{"compound": "tetragonal CsKN4V2", "space_group": "I-4m2", "method": "HSE06", "energy of mixing from CsVN2 and KVN2 in the Fd-3m structure [meV/atom]": -3.736}